At the LDA level, HfNi (space group P4/nmm) shows a DOS near E$_F$ (about ±0.2 eV) of 1.159 states/eV per atom and an avg. Fermi velocity v$_F$ of 2.008 10⁵ m/s.

At the HISS level, strontium bismuth bromide (Sr$_3$BiBr$_3$) (space group Pm-3m) shows a bulk elastic modulus of 27 GPa.

At the PBEsol level, intermetallic Pt$_2$Ag$_2$Zn (space group I4/mmm) (remark: without LO-TO splitting) shows a top zone-centre optical mode of 223 cm⁻¹.

According to PBEsol, intermetallic Mg$_2$ScCu (space group F-43m) has an intrinsic resistivity at 300 K of 22 μΩ-cm.

According to r2SCAN, intermetallic YCu$_2$Sn (space group Fm-3m) has a DOS near E$_F$ (about ±0.2 eV) of 0.256 states/eV per atom, an avg. Fermi velocity v$_F$ of 9.631 10⁵ m/s, an intraband plasma frequency ω$_p$ (isotropic average) of 5.872 eV and a directionally averaged resistivity–mean free path product of 13.96 10⁻¹⁶ Ω m².

According to MS0, intermetallic Zr$_4$In$_3$ (space group P6/mmm) has a volume per atom of 22 A^3/atom.

According to HSE06, lanthanum yttriate (LaYO$_3$) (space group R-3) has a calculated E$_g$^dir of 5.879 eV.

At the LC-ωPBE level, Sn$_2$AgCuSc$_2$S$_6$ (space group Cm) shows a calculated bandgap energy of 5.8 eV.